Calculations on the band of the antisymmetric Sn-H stretch of SnH3 bonded to Ge (2 modes per cell) at the reacting site after the step SnH4(g) → SnH3* + H* (at the two atoms of one dimer (bare Ge and bare Ge)) on otherwise H-covered Si(001)-2×1 (2.4 nm² cell) with DFT (PBEsol) (remark: not checked against measurements; the product may have lower forms) yield an absolute IR intensity A per cell (E-field perpendicular to the surface) of 25 km/mol.
Calculations on the band of the antisymmetric C-H stretch of CH3 bonded to Si (4 modes per cell) at the reacting site after the step O-H* + SiMe3Cl → O-SiMe2Cl* + CH4 on amorphous SiO2 with 4.1 OH per nm² (1.5 nm² cell) with DFT (PBEsol) (remark: not checked against measurements; one small patch, and a learned potential made the glass; the product may have lower forms; rough, from few k-points) yield a per-cell infrared absorption intensity summed over x and y in the surface plane of 4.9 km/mol.